compound, case, theory, remark, Fermi level above the amorphous Hf0.5Zr0.5O2 VBM at which charge states +4 and +3 have equal formation energy [eV]
V_O + N near the interface of a-Hf0.5Zr0.5O2 on a-SiO2, "depth in a-Hf0.5Zr0.5O2 = 1.2 Å, relative to interface 1", TASK, one site in one model; a metastable level in HSE06; the defect moves or rebonds away from this site; includes a wider rearrangement of the stack; an unsure charge correction; the same calculation in HSE06 missed its lab check, 1.69